Calculated properties

- FeRuPt4 (space group #65): HSE06 hybrid DFT computed bandgap energy 0.00 eV